formula  space group  case  method  remark  substitution energy E_sub [eV]
Ti2As  P31m  Mo substituting for Ti (11-fold site), 1 in 18  DFT-HSE06  -  1.50
cinnabar mercuric telluride  -  Na on the Hg site, 1 in 12  DFT-HSE06  doubtful: it includes the strain energy of another functional's geometry  -0.33
Sr2AlGeAs  #2  Sn on the Ge site, 1 in 6  DFT (LDA)  doubtful: it includes the strain energy of another functional's geometry  -0.09
Ba2IrAgN  P4/mmm  B substituting for N, 1 in 6  DFT-HSE06  -  1.73
GeSi3C3Sn  C2  B substituting for C (site 4 of 4), 1 in 12  DFT-PBEsol  -  0.16
Sn2Ge4Te7  #166  In on the Ge site (site 2 of 2), 1 in 16  DFT-r2SCAN  doubtful: it includes the strain energy of another functional's geometry  -0.79
A15 triniobium aluminide  #223  Ni on the Al site, 1 in 8  optB88-vdW  doubtful: it includes the strain energy of another functional's geometry  0.49
ordered Cd0.125Zn0.875Te  #156  Al on the Zn site (site 5 of 7), 1 in 21  DFT-HSE06  doubtful: it includes the strain energy of another functional's geometry  1.59
hcp nickel  -  Sn on a lattice site, 1 in 36  DFT-PBEsol  -  -0.24
ordered Ta0.5Nb0.5W2  #164  Ti on the Ta site, 1 in 6  DFT-PBEsol  -  0.03
In5GaP4Sb2  #6  Pb on the In site (site 1 of 5), 1 in 10  DFT-HSE06  doubtful: it includes the strain energy of another functional's geometry  1.58
silicon  -  Cd on a lattice site, 1 in 54  AM05  doubtful: it includes the strain energy of another functional's geometry  2.14
Mg4YAu5  P4/mmm  Ga substituting for Au (site 1 of 3), 1 in 20  DFT-PBEsol  -  0.80
cuprous mercuric iodide  #111  In on the Hg site, 1 in 4  PET-OMat-S (machine-learned potential)  -  -0.13
MgNiSi  #129  Al on the Ni site, 1 in 8  WC  doubtful: it includes the strain energy of another functional's geometry  0.88
Zr2Ti3Ir  #166  Ta on the Zr site, 1 in 8  SG4  -  0.36